(10-10) Y$_3$NiZn$_3$Ge$_2$ surface [No. 189], ISPIN = 1 / r2SCAN meta-GGA / WF: 3.15 eV
(112) Th$_2$Ge surface [No. 140] / r2SCAN meta-GGA / WF: 3.13 eV
(151) Sc$_3$Ge$_7$ surface [No. 65] / r2SCAN meta-GGA / WF: 4.22 eV
GdCo₃ZnB (gadolinium cobalt zinc boride) [#191], (112̄2) slab / r2SCAN meta-GGA / WF: 3.97 eV
(20-21) Ca$_2$ZnGe$_3$ surface [No. 191] / r2SCAN meta-GGA / WF: 3.80 eV
(010) Mg$_3$CuGa$_3$ surface [No. 12] / r2SCAN meta-GGA / WF: 4.13 eV
zirconium pentatelluride (ZrTe$_5$) [No. 63], (010) slab / r²SCAN+rVV10 / WF: 4.43 eV
(210) ScFe$_2$ surface [No. 227] / r2SCAN meta-GGA / WF: 3.59 eV
Ga11Se16 [P-4m2], (111) surface / r2SCAN meta-GGA / WF: 5.06 eV
HgIn6Te4 [P-1], (11-2) surface / r²SCAN+rVV10 / WF: 4.10 eV
(111) Ti$_6$Ga$_2$O surface [No. 225] / r2SCAN meta-GGA / WF: 4.33 eV
(111) LaHg$_2$Te surface [No. 63] / r²SCAN+rVV10 / WF: 3.37 eV
(121) Sr$_3$Cu$_4$Zn$_4$ surface [No. 71] / r2SCAN meta-GGA / WF: 3.05 eV
(101) V$_8$Ni surface [No. 139], ISPIN = 1 / r2SCAN meta-GGA / WF: 3.76 eV
(100) Cu$_6$CdFe$_2$Sn$_3$S$_{12}$ surface [No. 82] / r2SCAN meta-GGA / WF: 5.31 eV
(0001) Sc$_4$HfN$_4$ surface [No. 166] / r2SCAN meta-GGA / WF: 4.52 eV
(021) LiNb$_2$O$_5$ surface [No. 63] / r2SCAN meta-GGA / WF: 2.25 eV
(010) Pb$_3$GeO$_8$ surface [No. 71] / r2SCAN meta-GGA / WF: 7.50 eV
(011) Y$_6$Se$_2$S surface [No. 14] / r2SCAN meta-GGA / WF: 3.31 eV
(121) NbMo$_3$ surface [No. 71] / r2SCAN meta-GGA / WF: 3.86 eV
(110) CsCl-type TaW surface / r2SCAN meta-GGA / WF: 4.85 eV
Ni2TiSi [P63/mmc], (10-13) surface, no spin / r2SCAN meta-GGA / WF: 4.29 eV
(411) Nb$_5$GaSb$_2$ surface [No. 140] / r2SCAN meta-GGA / WF: 4.04 eV
(30-1) Ge$_2$AsTe$_6$ surface [No. 15] / r²SCAN+rVV10 / WF: 4.69 eV